DFT results

compound  symmetry  method  formation energy [eV/atom]
CaY2Cu2AgIn3  Amm2  DFT (r2SCAN)  -0.4
ZrFeSi2  #64  DFT (r2SCAN)  -0.6
Nb4Pd  #12  DFT (r2SCAN)  -0.1
Y4RhAl3  #25  DFT (r2SCAN)  -0.6
SrCa2Rh  Pnma  DFT (r2SCAN)  -0.2
RbTlAgF3  #11  DFT (r2SCAN)  -2.0
CsNaZrTe3  #63  r2SCAN+rVV10  -1.1
Ba10As4O3  #139  r2SCAN+rVV10  -1.8
VNi4P2  #136  DFT (r2SCAN)  -0.6
ZrSn2F8  #12  r2SCAN+rVV10  -3.1
Sr3Pt7Cu2  R-3m  DFT (r2SCAN)  -0.8
ZrCoRhGa  F-43m  DFT (r2SCAN)  -0.7
La2Cu3AuAs4  #115  DFT (r2SCAN)  -0.7
Zr9Ir7In14  #225  DFT (r2SCAN)  -0.6
CsAg2TcCl8  #2  r2SCAN+rVV10  -1.1
MgRh2RuO6  R3  DFT (r2SCAN)  -1.4
Y6Sb3As2Se  #12  r2SCAN+rVV10  -1.7
Ca2CoIr3  #166  DFT (r2SCAN)  -0.4
AlVO3  #2  r2SCAN+U  -2.9
Sr2AlHO3  #107  DFT (r2SCAN)  -2.7
Y6PTe3Se2  #12  r2SCAN+rVV10  -1.8
ScZr2Fe  #62  DFT (r2SCAN)  0.1
SrNi2In  #166  DFT (r2SCAN)  -0.2
Gd2Be2GeO7  #113  DFT (r2SCAN)  -3.1